Computed values

## ZrHgS3 (R-3c, no. 167)
PBEsol results
lattice constant a: 6.594 Å
lattice constant c: 17.65 Å
density: 5.816 g/cm³
mean distance to the nearest neighbour: 2.487 Å
mean distance from Hg to its 3 nearest neighbours: 2.473 Å

## VPBr (P6_3mc, no. 186)
PBE+D3(BJ) results
lattice constant a: 3.275 Å
lattice constant c: 11.73 Å
density: 4.935 g/cm³
mean distance to the nearest neighbour: 2.418 Å
mean spacing of the layers: 5.863 Å